DFT results

Calculations on PdCoSb2 (P-3m1) with DFT-PBEsol (remark: without LO-TO splitting) yield an ω_max(Γ) of 255 cm-1. With PET-OMAD-S (machine-learned potential), we obtain for Ag2SiTe3 (P2_1/c) (remark: without LO-TO splitting) an ω_max(Γ) of 369 cm-1. With DFT-r2SCAN, we obtain for SnWV (I4/mmm) (remark: without LO-TO splitting) an ω_max(Γ) of 303 cm-1. Calculations on AgGeSeS2 (C2/m) with rVV10 (remark: without LO-TO splitting) yield an ω_max(Γ) of 369 cm-1. With PET-OMAD-S (machine-learned potential), we obtain for Ca2YAu3 (Cmmm) (remark: without LO-TO splitting) an ω_max(Γ) of 194 cm-1. With DFT-PBEsol, we obtain for Pt3Au2Cu4 (C2/m) (remark: without LO-TO splitting) an ω_max(Γ) of 215 cm-1. Calculations on CsRbZn2P2 (P-3m1) with PET-OMAD-S (machine-learned potential) (remark: without LO-TO splitting) yield an ω_max(Γ) of 315 cm-1. Calculations on FePd3Cu (Cmcm) with DFT-PBEsol (remark: without LO-TO splitting) yield an ω_max(Γ) of 246 cm-1. Calculations on Cr3WV2 (Cmmm) with MACE-MPA-0 (machine-learned potential) (remark: without LO-TO splitting) yield an ω_max(Γ) of 330 cm-1. Calculations on ZrFe6Ge4 (R-3m) with DFT-PBEsol (remark: not the ground state; without LO-TO splitting) yield an ω_max(Γ) of 334 cm-1. Calculations on Ga2Au2HfLa (P-6m2) with MACE-MPA-0 (machine-learned potential) (remark: without LO-TO splitting) yield an ω_max(Γ) of 198 cm-1. Calculations on PtRuTa2 (I4/mmm) with MACE-MPA-0 (machine-learned potential) (remark: without LO-TO splitting) yield an ω_max(Γ) of 190 cm-1. With DFT-PBEsol, we obtain for FeTaTi2 (P4/mmm) (remark: without LO-TO splitting) an ω_max(Γ) of 304 cm-1. Calculations on NbTi2Si6 (C222) with MACE-MPA-0 (machine-learned potential) (remark: without LO-TO splitting) yield an ω_max(Γ) of 397 cm-1. Calculations on Fe2Ir5Ni2 (C2/m) with DFT-PBEsol (remark: not the ground state; without LO-TO splitting) yield an ω_max(Γ) of 251 cm-1. With SevenNet-0 (machine-learned potential), we obtain for NiCo2PdGe2 (P3m1) (remark: without LO-TO splitting) an ω_max(Γ) of 259 cm-1. Calculations on InFeZr2 (P4/mmm) with MACE-MPA-0 (machine-learned potential) (remark: without LO-TO splitting) yield an ω_max(Γ) of 175 cm-1. With MACE-MPA-0+D3(BJ) (machine-learned potential), we obtain for TiS5 (Cmcm) (remark: without LO-TO splitting) an ω_max(Γ) of 526 cm-1. Calculations on SnZnRh4Sc2 (R-3m) with PET-OMat-S (machine-learned potential) (remark: without LO-TO splitting) yield an ω_max(Γ) of 244 cm-1. Calculations on AuCs2H5 (I4mm) with SevenNet-l3i5 (machine-learned potential) (remark: without LO-TO splitting) yield an ω_max(Γ) of 1791 cm-1. Calculations on VHf4C5 (I4/mmm) with DFT-PBEsol (remark: without LO-TO splitting) yield an ω_max(Γ) of 771 cm-1. Calculations on Zn2HgS3 (Fdd2) with DFT-PBEsol (remark: without LO-TO splitting) yield an ω_max(Γ) of 331 cm-1. Calculations on Sc6PAs5 (C2/m) with PET-OMat-S (machine-learned potential) (remark: without LO-TO splitting) yield an ω_max(Γ) of 281 cm-1. Calculations on Sr2SeBr2 (R-3m) with rVV10 (remark: without LO-TO splitting) yield an ω_max(Γ) of 171 cm-1.